Calculated properties

Calculations on the (010) surface of Ag₃Na₂Cl₅ (C2/m) (5.9 Å slab) with HSEsol yield an electron affinity χ of 2.90 eV.

Calculations on Mn substituting for Co in Fe3Co (P4/mmm) (25% Mn) with r²SCAN yield an average DOS within approximately ±0.4 eV of the Fermi level of 0.615 states/eV per atom, a spin polarisation near the Fermi level of -26.29 %, a net μ_spin per cell of 39.09 μB and a highest spin magnetic moment among all atomic sites of 2.774 μB.